Calculated properties

gaseous MnH(CO)5 (name: pentacarbonylhydridomanganese) was studied in ωB97X-D3(BJ), where its zero-point energy correction equals 1.392 eV.
Within ωB97X-D3(BJ), gaseous TaBr2⁺ (triplet, cation of: tantalum dibromide) is found to have a zero-point energy correction of 0.044 eV.
Within ωB97X-D3(BJ), gaseous Ir(O2CH)2⁺ (triplet, cation of: bis(formato)iridium) is found to have a zero-point energy correction of 1.346 eV.
Within ωB97X-D3(BJ), gaseous TiCl4(NH3)⁻ (doublet, anion of: amminetetrachlorotitanium) is found to have a zero-point energy correction of 1.185 eV.
gaseous MgCl(NEt2)⁻ (doublet, anion of: chloro(diethylamido)magnesium) was studied in ωB97X-D3(BJ), where its zero-point energy correction equals 3.777 eV.
gaseous HfMe(NMe2)⁻ (doublet, anion of: (dimethylamido)(methyl)hafnium) was studied in ωB97X-D3(BJ) (remark: more diffuse functions might bind the anion more), where its zero-point energy correction equals 3.074 eV.
Within ωB97X-D3(BJ), gaseous Ti(CF3)Cl3 (name: trichloro(trifluoromethyl)titanium) is found to have a zero-point energy correction of 0.485 eV, a harmonic wavenumber of the lowest-frequency vibration of 50 1/cm and a highest harmonic frequency of 1174 1/cm.
gaseous Cu(OEt)⁺ (doublet, cation of: ethoxocopper) was studied in ωB97X-D3(BJ), where its zero-point energy correction equals 1.829 eV.
Within ωB97X-D3(BJ), gaseous Pd(OH)⁻ (singlet, anion of: hydroxopalladium) is found to have a zero-point energy correction of 0.308 eV.
Within ωB97X-D3(BJ), gaseous P(CF3)3⁻ (doublet, anion of: tris(trifluoromethyl)phosphine) is found to have a zero-point energy correction of 1.139 eV.
Within ωB97X-D3(BJ), gaseous BH(OMe)⁺ (singlet, cation of: hydrido(methoxo)boron) is found to have a zero-point energy correction of 1.474 eV, a harmonic wavenumber of the lowest-frequency vibration of 158 1/cm and a highest harmonic frequency of 3246 1/cm.
Within ωB97X-D3(BJ), gaseous MoO2Cl(NEtMe)⁺ (doublet, cation of: chloro(ethylmethylamido)dioxomolybdenum) (remark: the ion is at best metastable) is found to have a zero-point energy correction of 3.202 eV.
Within ωB97X-D3(BJ), gaseous AlCl3(C2H4)⁺ (doublet, in loosely held pieces, cation of: trichloro(ethylene)aluminium) (remark: DFT may falsely share the charge between the ion's pieces) is found to have a zero-point energy correction of 1.568 eV.
gaseous SiF3(OiPr) (name: trifluoro(isopropoxy)silane) was studied in ωB97X-D3(BJ), where its zero-point energy correction equals 2.980 eV.
Within ωB97X-D3(BJ), gaseous Y(iPr-fmd)2⁺ (singlet, cation of: bis(N,N'-diisopropylformamidinato)yttrium) is found to have a zero-point energy correction of 11.841 eV.
Within ωB97X-D3(BJ), gaseous InCl(NMe3)⁻ (doublet, anion of: chloro(trimethylamine)indium) is found to have a zero-point energy correction of 3.343 eV.